Computed values

AlMe3 adsorbed on AlN(0001), with NH2 on three in four of the top Al atoms and NH3 on the rest (molecular adsorption, coverage 1.00 nm⁻²) was studied in r2SCAN+rVV10 (remark: the slab has an unscreened polarization field), where its energy cost of deforming the surface to its adsorbed geometry equals 0.45 eV, its deformation energy of the adsorbate equals 0.59 eV, its adsorbate-surface interaction energy E<sub>int</sub> at the adsorbed geometry equals -2.22 eV and its nonlocal correlation contribution to the adsorption energy (dispersion) equals -0.37 eV.
Within PBEsol, t-Hf<sub>0.5</sub>Zr<sub>0.5</sub>O<sub>2</sub>:Er (P42/nmc) with 12.5% Er on the cation sublattice and 3.12% charge-compensating V_O on the O sublattice (fully relaxed Hf<sub>14</sub>Zr<sub>14</sub>Er<sub>4</sub>O<sub>62</sub> supercell, one special quasi-random structure) (remark: the same calculation in r2SCAN+rVV10 missed its lab check) is found to have a tr(ε^S)/3 (static, relative) of 33.0, a minimum principal static dielectric constant (clamped, constant strain) of 27.1, an intermediate principal component of the static permittivity tensor (clamped) of 34.8 and a largest principal static ε<sub>r</sub> at constant strain of 37.3.
the reaction Ru(CH2CHCHCH2)(PhEt)(g) + 13/2 HCHO(g) → Ru(s) + 6 C2H2(g) + 13/2 CO(g) + 17/2 H2(g) (PhEt: ethylbenzene) was studied in ωB97M-V with measured sublimation enthalpies (remark: this method missed its lab check), where its reaction enthalpy at 298 K equals 12.39 eV.
Within RPBE//rev-vdW-DF2, CH<sub>3</sub>CCHCCH<sub>3</sub>(ads) → CH<sub>3</sub>CCHCCH<sub>2</sub>(ads) + H(ads) on IrAl(110) with mixed Al/Ir termination is found to have an E<sub>TS</sub> − E<sub>IS</sub>, with the adsorbed reactant as initial state of 1.30 eV.
A Zn atom (with a share of the trapped electrons; neighbours O at 1.95 and 2.27 Å; H at 1.75 Å; nearest metal Ga at 2.32 Å; 1.75 Å from the defect) at an O vacancy holding one H (charge -1; as H on metal; the missing O was bonded to 1 In and 2 Zn; nearest metals Zn at 1.9 Å, In at 2.4 Å, Zn at 2.8 Å, Ga at 3.2 Å and Ga at 3.4 Å) in a-InGaZnO<sub>4</sub> (low density, 5.24 g/cc) was studied in HSE06 on r2SCAN geometries (remark: such values missed their lab check; a learned potential made the glass; metals trap two of the electrons, and in HSE06 such forms are almost never as stable as charge +1; the sign means little, as η is near 1), where its ⁶⁷Zn NQCC (C_Q) equals 34.5 MHz and its asymmetry parameter η of the electric field gradient tensor equals 0.98.
BF* → B* + F* on Mo(111) was studied in r2SCAN+rVV10//rev-vdW-DF2 (remark: not checked against measurements), where its surface reaction energy ΔE, each adsorbate in its own cell equals -0.18 eV.
the dissociation of [TaO(OH)<sub>4</sub>(H<sub>2</sub>O)]⁻ into [TaO(OH)<sub>5</sub>]²⁻ and H⁺ in water was studied in r2SCAN-D4/SMD//B3LYP-D4 with no outer waters and a literature proton hydration energy (remark: the same calculation in ωB97M-V/SMD missed its lab check; the method's mean absolute error on like measurements is 4.0 log units), where its pKa (25 °C) equals 15.1.
a single gas-phase pair of neutral Au atoms (head-on impact, CM-frame energies, lowest electronic state obtained) was studied in scalar-relativistic Hartree-Fock (remark: not checked against measurements), where its distance of closest approach at 1000 eV equals 0.793 angstrom and its distance of closest approach at 3000 eV equals 0.597 angstrom.
Within rev-vdW-DF2, surface-bound CH<sub>3</sub>C(CH<sub>2</sub>)NCHC on silicon-terminated CoSi<sub>2</sub>(111) is found to have a closest C(ads)–Si(surf) contact of 1.82 angstrom, a closest C(ads)–Co(surf) contact of 1.96 angstrom, a closest N(ads)–Si(surf) contact of 1.89 angstrom, a closest H(ads)–Co(surf) contact of 1.76 angstrom, a length of the longest C-C bond within the adsorbed species of 1.49 angstrom and a largest C-N bond length inside the adsorbate of 1.43 angstrom.
Within LAK + Boltzmann transport with a constant mean free path, HfBi2 [Pnnm] (r2SCAN structure, axes c < a < b) (remark: not checked against measurements; without dispersion, so weakly bound layers or chains may lie too far apart) is found to have an orbital contribution to the transverse MR ratio (3-axis avg., B·λ = 100 T·nm) of 5.5 %, an orbital contribution to the transverse MR ratio (3-axis avg., B·λ = 1000 T·nm) of 120 %, a longitudinal orbital MR (three-axis average, field × mean free path = 100 T nm) of 1.4 % and a longitudinal orbital MR (three-axis average, field × mean free path = 1000 T nm) of 11 %.
an isolated neutral Cu–Mo atom pair (different orbitals for different spins, lowest state found) was studied in scalar-relativistic r2SCAN, where its expectation value of the S² operator with the atoms 1.3 Å apart equals 3.76, its expectation value of the S² operator with the atoms 1.4 Å apart equals 8.76, its expectation value of the S² operator with the atoms 1.5 Å apart equals 8.77, its expectation value of the S² operator with the atoms 1.6 Å apart equals 8.78, its expectation value of the S² operator with the atoms 1.8 Å apart equals 8.80 and its expectation value of the S² operator with the atoms 2 Å apart equals 8.82.
An O atom (bonded to 1 In, 1 Ga and 2 Zn at 1.87 to 2.17 Å) in amorphous 2:1:1 indium-gallium-zinc oxide (defect-free, melt-quenched sample 1) was studied in r2SCAN with semicore states (remark: such values missed their lab check; a learned potential made the glass), where its oxygen-17 quadrupolar coupling C_Q equals 3.15 MHz.
Within rev-vdW-DF2//r2SCAN+rVV10, the reaction Ru(dmbd)(CO)3 → Ru(CO)3* + dmbd* (Ru(dmbd)(CO)3 = tricarbonyl(2,3-dimethylbutadiene)ruthenium) on bare (100) face of TiN (1.16 nm² surface unit cell) (remark: not checked against measurements) is found to have a reaction energy from the separated reactants to the adsorbed products of -2.17 eV.
Within harmonic transition-state theory on optB88-vdW//rev-vdW-DF2, the reaction AlH(CH3)I* → Al(CH3)I* + H* on Al-terminated Al3Ta(110) (remark: the same calculation in rev-vdW-DF2 missed its lab check on barriers) is found to have a log₁₀ of the forward rate constant k<sub>f</sub> (s⁻¹) at 200 °C of 6.7, a log₁₀ of the forward rate constant k<sub>f</sub> (s⁻¹) at 300 °C of 8.0, a log₁₀ of the forward rate constant k<sub>f</sub> (s⁻¹) at 400 °C of 8.9 and a log10 of the fraction of gas-phase collisions with the surface that lead to reaction at 300 °C of 0.0.
A Zn atom (neighbours O at 1.93, 1.94 and 2.12 Å; nearest metal In at 2.98 Å; 1.89 Å from the defect) at an O vacancy (charge +1; the missing O was bonded to 2 In, 1 Ga and 1 Zn; nearest metals Ga at 1.8 Å, Zn at 1.9 Å, In at 2.7 Å, In at 2.8 Å and Zn at 3.3 Å) in amorphous 2:1:2 indium-gallium-zinc oxide was studied in LAK on r2SCAN geometries (remark: a learned potential made the glass; this form is never the stable one in HSE06), where its s-projected atomic spin population (PAW sphere) equals 0.050 electrons, its atomic p spin population (PAW sphere) equals 0.046 electrons and its net spin of d character in the atom's projector augmented-wave sphere equals 0.004 electrons.
the gas-phase protolysis Rh(acac)3 + HCl → Rh(acac)2Cl + Hacac (Hacac: acetylacetone (enol), acac: acetylacetonate) was studied in ωB97M-V//ωB97X-D3(BJ) (remark: this method missed its lab check on activation energies), where its activation enthalpy at 298 K relative to the separated reactants on the singlet surface equals 92.1 kJ/mol.
Within B2GP-PLYP-D3(BJ)//ωB97X-D3(BJ), the gas-phase reaction e + WF<sub>5</sub>(NCO) → WF<sub>4</sub>(NCO) + F⁺ + 2e (remark: not checked against measurements) is found to have a 0 K thermochemical threshold energy of 22.25 eV.
Within r2SCAN-D4//PBE0-D3(BJ), the gas-phase reaction TeMeCl → TeCl + Me (remark: spin-orbit coupling is treated only roughly) is found to have a ΔH<sub>diss</sub>(298 K) of the bond of 201.6 kJ/mol.
Within CCSD(T)//ωB97X-D3(BJ), gaseous RuI(CO) (name: carbonyliodoruthenium) (remark: not checked against measurements; probably a little low, as the bonds to iodine come out too short) is found to have an anion vertical detachment energy of 2.80 eV.
Within a collision-limit estimate on r2SCAN-D4//PBE0-D3(BJ), the gas-phase reaction W(O)H4 → W(O)H3 + H (remark: not checked against measurements) is found to have a log10(k∞,max/s⁻¹) at 200 °C of -12.6, a log10(k∞,max/s⁻¹) at 300 °C of -7.4 and a log10(k∞,max/s⁻¹) at 400 °C of -3.7.
Within RPBE on rescaled r2SCAN geometries, the point defect Cl<sub>i</sub> in Ta [Im-3m, cubic] (1 bar Cl<sub>2</sub> atmosphere, in the absence of compound formation) (remark: not checked against measurements) is found to have a log₁₀ c<sub>eq</sub> (dissolved Cl atoms per host atom, T = 100 °C) of -33.7, a log₁₀ c<sub>eq</sub> (dissolved Cl atoms per host atom, T = 400 °C) of -20.7 and a log₁₀ c<sub>eq</sub> (dissolved Cl atoms per host atom, T = 800 °C) of -14.6.
Within transition-state theory on HSE06-D3(BJ)//r2SCAN+rVV10, the reaction [C11H19O2]* + Ru(tmm)(CO)3 → [C11H19O2]Ru(tmm)(CO)2* + CO (Ru(tmm)(CO)3 = tricarbonyl(trimethylenemethane)ruthenium) at a full inhibitor layer of 2,2,6,6-tetramethyl-3,5-heptanedione (enol) (bound by Hthd + OH* → C11H19O2* + H2O; 1.4 per nm²) on OH-terminated amorphous SiO<sub>2</sub> (4.1 OH nm⁻²) (surface cell area 1.45 nm², p = 10 Pa) (remark: not checked against measurements; an unconfirmed saddle; one patch of a glass that a learned potential made; the reference layer relaxed to a lower form; the slab has a lower form; with estimated vibrations) is found to have a log₁₀ of the net reaction rate per surface site (s⁻¹) at 150 °C, side reactions ignored of -25.8, a log₁₀ of the net reaction rate per surface site (s⁻¹) at 250 °C, side reactions ignored of -21.2 and a log₁₀ of the net reaction rate per surface site (s⁻¹) at 350 °C, side reactions ignored of -18.0.
Within optB88-vdW//rev-vdW-DF2, bond scission in COH* to give OH* and C* on a δ-Ni<sub>2</sub>Si(100) slab terminated by Ni atoms (bulk cell with b < a < c) (remark: not checked against measurements) is found to have a surface reaction energy ΔE, each adsorbate in its own cell of -0.37 eV.
Within HSE06-D3(BJ)//r2SCAN+rVV10, the ligand transfer F* + SiHCl(CH3)2 → Cl* + SiHF(CH3)2, which hands Cl to a top Zn atom (originally bonded to 4 F and 1 O) on F-terminated wurtzite ZnO(10-10) with 11.9 F/nm² (surface unit cell of 1.34 nm²) (remark: r2SCAN+rVV10 missed its lab check on barriers; a lower path may exist; the surface is metastable, as it has a lower form) is found to have a barrier height measured from the adsorbed state of 0.55 eV, a ΔE<sub>TS</sub> (relative to the separated reactants) of -0.03 eV, a reverse activation barrier relative to the adsorbed products of 0.94 eV and an effective barrier including desorption, defined as the largest rise from any state to a later state of 0.55 eV.